First-principles data

amorphous multicomponent oxide with In, Ga and Zn cations in a mole ratio of 1:1:2, Zn atom (with a share of the trapped electrons; neighbours O at 1.98, 2.00 and 2.12 Å; nearest metal Zn at 2.74 Å; 4.29 Å from the defect) at interstitial H (charge -1; as a hydroxyl; nearest metals Zn at 2.4 Å, Zn at 2.4 Å, Zn at 2.5 Å, Ga at 2.8 Å and In at 3.0 Å)
functional: LAK on r2SCAN geometries
remark: such values missed their lab check; a learned potential made the glass; it may ionize in a larger cell; metals trap two of the electrons, and in HSE06 such forms are almost never as stable as charge +1
⁶⁷Zn quadrupolar coupling constant C_Q: 12.4 MHz
electric-field-gradient (EFG) asymmetry η: 0.55

amorphous In-Zn oxide (In:Zn = 1:3), Zn atom (bonded to 4 O; 3.98 Å from the defect) at interstitial H (charge -1; as H on metal; nearest metals Zn at 1.7 Å, Zn at 1.8 Å, Zn at 2.5 Å, Zn at 2.6 Å and Zn at 3.0 Å)
functional: DFT-r2SCAN
remark: such values missed their lab check; a learned potential made the glass; usually not the lowest form at this charge; includes a lasting rearrangement of the glass
⁶⁷Zn quadrupolar coupling constant C_Q: -25.8 MHz
electric-field-gradient (EFG) asymmetry η: 0.78

amorphous In-Ga-Zn oxide (In:Ga:Zn = 1:3:6), Zn atom (bonded to 4 O at 1.95 to 2.13 Å), defect-free, quenched sample 4
functional: HSE06 on r2SCAN geometries
remark: such values missed their lab check; a learned potential made the glass
⁶⁷Zn quadrupolar coupling constant C_Q: -23.3 MHz

amorphous multicomponent oxide with In, Ga and Zn cations in a mole ratio of 2:2:1, Zn atom (bonded to 4 O at 1.88 to 2.06 Å), melt-quench model no. 7, without defects
functional: HSE06 on r2SCAN geometries
remark: such values missed their lab check; a learned potential made the glass
⁶⁷Zn quadrupolar coupling constant C_Q: 24.4 MHz

amorphous multicomponent oxide with In, Ga and Zn cations in a mole ratio of 2:1:1, Zn atom (bonded to 4 O; 3.53 Å from the defect) at interstitial H (charge -1; as a hydroxyl; nearest metals Zn at 2.4 Å, Zn at 2.5 Å, In at 2.6 Å, In at 2.8 Å and In at 3.0 Å)
functional: HSE06 on r2SCAN geometries
remark: such values missed their lab check; a learned potential made the glass; metals trap two of the electrons, and in HSE06 such forms are almost never as stable as charge +1
⁶⁷Zn quadrupolar coupling constant C_Q: -14.0 MHz

amorphous multicomponent oxide with In, Ga and Zn cations in a mole ratio of 5:1:3, Zn atom (bonded to 4 O at 1.94 to 2.00 Å), melt-quench model no. 3, without defects
functional: LAK on r2SCAN geometries
remark: such values missed their lab check; a learned potential made the glass
⁶⁷Zn quadrupolar coupling constant C_Q: 12.4 MHz

amorphous multicomponent oxide with In, Ga and Zn cations in a mole ratio of 4:2:3, Zn atom (bonded to 4 O at 1.88 to 2.03 Å), melt-quench model no. 2, without defects
functional: DFT-r2SCAN
remark: such values missed their lab check; a learned potential made the glass
⁶⁷Zn quadrupolar coupling constant C_Q: 20.8 MHz
electric-field-gradient (EFG) asymmetry η: 0.54

amorphous multicomponent oxide with In, Ga and Zn cations in a mole ratio of 3:2:1, Zn atom (bonded to 4 O at 1.91 to 2.12 Å), melt-quench model no. 1, without defects
functional: DFT-r2SCAN
remark: such values missed their lab check; a learned potential made the glass
⁶⁷Zn quadrupolar coupling constant C_Q: 16.9 MHz
electric-field-gradient (EFG) asymmetry η: 0.59

InGaZnO$_4$ in a low-density amorphous state at 5.53 g/cm³, Zn atom (bonded to 4 O at 1.92 to 2.03 Å) (the lower in coupling of 2 such), melt-quench model no. 2, without defects
functional: r2SCAN with semicore states
remark: such values missed their lab check; a learned potential made the glass
⁶⁷Zn quadrupolar coupling constant C_Q: -15.6 MHz

amorphous multicomponent oxide with In, Ga and Zn cations in a mole ratio of 1:1:4, Zn atom (bonded to 4 O; 3.32 Å from the defect) at an O vacancy holding two H (charge +2; as one H on metal and a hydroxyl; the missing O was bonded to 4 Zn; nearest metals Zn at 2.0 Å, Zn at 2.3 Å, Zn at 2.3 Å, Zn at 2.3 Å and Zn at 3.5 Å)
functional: DFT-r2SCAN
remark: such values missed their lab check; a learned potential made the glass
⁶⁷Zn quadrupolar coupling constant C_Q: 33.9 MHz
electric-field-gradient (EFG) asymmetry η: 0.04

amorphous multicomponent oxide with In, Ga and Zn cations in a mole ratio of 5:1:6, Zn atom (bonded to 5 O; to 4 O without the defect; 2.52 Å from the defect) at interstitial H (charge -1; as a hydroxyl; nearest metals Zn at 2.4 Å, Zn at 2.5 Å, In at 2.5 Å, Zn at 2.5 Å and In at 2.9 Å)
functional: DFT-r2SCAN
remark: such values missed their lab check; a learned potential made the glass; metals trap two of the electrons, and in HSE06 such forms are almost never as stable as charge +1; includes a lasting rearrangement of the glass
⁶⁷Zn quadrupolar coupling constant C_Q: 29.9 MHz
electric-field-gradient (EFG) asymmetry η: 0.53

amorphous Ga-Zn-O with Ga:Zn = 1:2, Zn atom (neighbours O at 1.91, 1.91 and 2.02 Å; H at 1.71 Å; nearest metal Zn at 2.83 Å; 1.71 Å from the defect) at interstitial H (charge -1; as H on metal; nearest metals Zn at 1.7 Å, Zn at 1.7 Å, Zn at 2.8 Å, Ga at 2.8 Å and Zn at 3.1 Å)
functional: HSE06 on r2SCAN geometries
remark: such values missed their lab check; a learned potential made the glass; usually not the lowest form at this charge
⁶⁷Zn quadrupolar coupling constant C_Q: -22.2 MHz
electric-field-gradient (EFG) asymmetry η: 0.42

amorphous In-Zn oxide (In:Zn = 1:2), Zn atom (bonded to 4 O; 3.50 Å from the defect) at an O vacancy holding two H (charge +2; as one H on metal and a hydroxyl; the missing O was bonded to 2 In and 2 Zn; nearest metals Zn at 1.9 Å, In at 2.0 Å, In at 2.3 Å, Zn at 3.0 Å and Zn at 3.5 Å)
functional: DFT-r2SCAN
remark: such values missed their lab check; a learned potential made the glass
⁶⁷Zn quadrupolar coupling constant C_Q: 28.7 MHz
electric-field-gradient (EFG) asymmetry η: 0.67

amorphous Ga-Zn-O with Ga:Zn = 1:5, Zn atom (bonded to 4 O; to 3 O without the defect; 3.24 Å from the defect) at an O vacancy holding one H (charge +1; as H on metal; the missing O was bonded to 4 Zn; nearest metals Zn at 1.7 Å, Zn at 2.1 Å, Zn at 2.8 Å, Zn at 3.2 Å and Zn at 3.6 Å)
functional: LAK on r2SCAN geometries
remark: such values missed their lab check; a learned potential made the glass; includes a lasting rearrangement of the glass
⁶⁷Zn quadrupolar coupling constant C_Q: -33.3 MHz

amorphous In-Ga-Zn oxide (In:Ga:Zn = 1:2:1), Zn atom (bonded to 4 O; to 5 O without the defect; 2.34 Å from the defect) at an O vacancy holding two H (charge +2; as one H on metal and a hydroxyl; the missing O was bonded to 1 In, 2 Ga and 1 Zn; nearest metals Ga at 1.7 Å, Ga at 2.2 Å, In at 2.4 Å, Zn at 2.5 Å and Zn at 3.6 Å)
functional: LAK on r2SCAN geometries
remark: such values missed their lab check; a learned potential made the glass
⁶⁷Zn quadrupolar coupling constant C_Q: 25.6 MHz

amorphous multicomponent oxide with In, Ga and Zn cations in a mole ratio of 3:1:2, Zn atom (bonded to 4 O; 3.64 Å from the defect) at interstitial H (charge -1; as H on metal; nearest metals In at 1.7 Å, Ga at 1.9 Å, Zn at 2.9 Å, Ga at 3.0 Å and Ga at 3.2 Å)
functional: LAK on r2SCAN geometries
remark: such values missed their lab check; a learned potential made the glass; usually not the lowest form at this charge
⁶⁷Zn quadrupolar coupling constant C_Q: 17.1 MHz

amorphous multicomponent oxide with In, Ga and Zn cations in a mole ratio of 1:3:2, Zn atom (bonded to 5 O; 3.24 Å from the defect) at an O vacancy (charge 0; the missing O was bonded to 1 In, 1 Ga and 1 Zn; nearest metals Zn at 1.5 Å, Ga at 1.6 Å, In at 2.5 Å, Ga at 3.1 Å and Ga at 3.1 Å)
functional: HSE06 on r2SCAN geometries
remark: such values missed their lab check; a learned potential made the glass; the sign means little, as η is near 1
⁶⁷Zn quadrupolar coupling constant C_Q: -20.2 MHz

amorphous multicomponent oxide with In, Ga and Zn cations in a mole ratio of 2:1:2, Zn atom (bonded to 4 O at 1.90 to 2.10 Å), melt-quench model no. 3, without defects
functional: r2SCAN with semicore states
remark: such values missed their lab check; a learned potential made the glass
⁶⁷Zn quadrupolar coupling constant C_Q: -24.7 MHz

amorphous In-Ga-Zn oxide (In:Ga:Zn = 3:1:1), Zn atom (neighbours O at 1.99, 1.99 and 2.00 Å; H at 1.78 Å; nearest metal In at 3.10 Å; 1.78 Å from the defect) at an O vacancy holding one H (charge +1; as H on metal; the missing O was bonded to 1 In and 3 Zn; nearest metals In at 2.0 Å, Zn at 2.1 Å, Zn at 2.2 Å, Zn at 2.7 Å and Zn at 3.2 Å)
functional: HSE06 on r2SCAN geometries
remark: such values missed their lab check; a learned potential made the glass
⁶⁷Zn quadrupolar coupling constant C_Q: 21.8 MHz
electric-field-gradient (EFG) asymmetry η: 0.61

amorphous Ga-Zn-O with Ga:Zn = 1:1, Zn atom (bonded to 4 O; 2.24 Å from the defect) at an O vacancy (charge +2; the missing O was bonded to 1 Ga and 3 Zn; nearest metals Ga at 2.1 Å, Zn at 2.2 Å, Zn at 2.2 Å, Zn at 2.2 Å and Ga at 3.0 Å)
functional: LAK on r2SCAN geometries
remark: such values missed their lab check; a learned potential made the glass; includes a lasting rearrangement of the glass
⁶⁷Zn quadrupolar coupling constant C_Q: -18.3 MHz

amorphous multicomponent oxide with In, Ga and Zn cations in a mole ratio of 2:1:3, Zn atom (bonded to 4 O; 3.77 Å from the defect) at an O vacancy (charge 0; the missing O was bonded to 2 In, 1 Ga and 1 Zn; nearest metals In at 1.9 Å, In at 2.2 Å, Ga at 2.4 Å, Zn at 3.0 Å and Zn at 3.4 Å)
functional: HSE06 on r2SCAN geometries
remark: such values missed their lab check; a learned potential made the glass; includes a lasting rearrangement of the glass
⁶⁷Zn quadrupolar coupling constant C_Q: -34.3 MHz

amorphous In-Zn oxide (In:Zn = 1:5), Zn atom (bonded to 4 O at 1.94 to 2.01 Å), defect-free, quenched sample 1
functional: HSE06 on r2SCAN geometries
remark: such values missed their lab check; a learned potential made the glass; the sign means little, as η is near 1
⁶⁷Zn quadrupolar coupling constant C_Q: 16.0 MHz

amorphous In-Zn-O with In:Zn = 5:1, Zn atom (bonded to 4 O; 3.40 Å from the defect) at an O vacancy (charge +2; the missing O was bonded to 4 In and 1 Zn; nearest metals Zn at 2.2 Å, In at 2.5 Å, In at 2.6 Å, In at 2.7 Å and In at 2.8 Å)
functional: HSE06 on r2SCAN geometries
remark: such values missed their lab check; a learned potential made the glass
⁶⁷Zn quadrupolar coupling constant C_Q: -24.4 MHz